Q: What does r2SCAN+U give for a CrMo2F9(110) slab in Cmcm?
A: The E_surf is 0.7 J/m^2.

In experiments on SbSI (phase not stated), the band gap is 2.0 eV (approximate value).
Task: estimate the HSE06 hybrid DFT result for SbSI in P3m1.
Answer: calculated energy band gap 2.0 eV

Task: estimate the HSE06 hybrid DFT result for V3O4 in I41/amd.
Answer: HSE06-calculated average altermagnetic (AM) splitting of opposite-spin bands 0.082 eV

Task: estimate the r2SCAN meta-GGA result for TaMn6Pd in Amm2.
Answer: modulus of rigidity 46 GPa and elastic modulus 120 GPa

Task: estimate the r2SCAN meta-GGA result for ThCo4Si in P-6m2.
Answer: density ρ 9.62 g/cm^3, E_hull (compound itself excluded from the hull) 120 meV/atom, energy of cohesion 5.12 eV per atom and electronic DOS g(E_F) 0.98 per eV per atom

Task: estimate the PBEsol+DMFT at 600 K with a fixed double counting, paramagnetic result for NbCr4C2N in R-3m (double counting: fixed, bands: pbesol, kelvin: 600).
Answer: DMFT gap in the paramagnetic phase 0.0 eV, largest dynamically screened local magnetic moment along a single axis in the paramagnetic phase (DMFT) 2.53 Bohr magnetons and maximum DMFT instantaneous local moment √⟨m_z²⟩ 3.05 Bohr magnetons

Task: estimate the r2SCAN+DMFT at 600 K with a fixed double counting, paramagnetic result for Co6Pd3C in P63/mmc (double counting: fixed, bands: r2scan, kelvin: 600).
Answer: DMFT gap in the paramagnetic phase 0.0 eV, largest dynamically screened local magnetic moment along a single axis in the paramagnetic phase (DMFT) 1.00 Bohr magnetons and maximum DMFT instantaneous local moment √⟨m_z²⟩ 1.68 Bohr magnetons

In experiments on NiSO4 (orthorhombic, Cmcm), the density is 4.01 g/cm³ (298 K).
Q: What does r2SCAN+U give for NiSO4 in Pnma?
A: The density ρ is 3.89 g/cm^3 and the E_hull (compound itself excluded from the hull) is 8 meV/atom.

Task: estimate the r2SCAN meta-GGA result for Sc4N3 in Cmmm (no spin).
Answer: density ρ 3.99 g/cm^3, energy of cohesion 6.21 eV per atom and electronic DOS g(E_F) 0.403 per eV per atom

Q: What does r2SCAN+rVV10 give for WS4 in C2?
A: The density ρ is 4.32 g/cm^3, the E_hull (compound itself excluded from the hull) is 23 meV/atom and the energy of cohesion is 4.67 eV per atom.

Q: What does r2SCAN+U give for Cu5FeIn6O13 in P-6m2?
A: The density ρ is 6.32 g/cm^3 and the E_hull (compound itself excluded from the hull) is 10 meV/atom.

Experimentally, KCoO2 (tetragonal, P4/nmm) has a density of 3.65 g/cm³ (powder, directly measured, not X-ray density).
Q: What does HSE06 hybrid DFT give for KCoO2 in I-42d?
A: The calculated direct band gap is 2.81 eV, the density ρ is 3.59 g/cm^3 and the E_hull (compound itself excluded from the hull) is 16 meV/atom.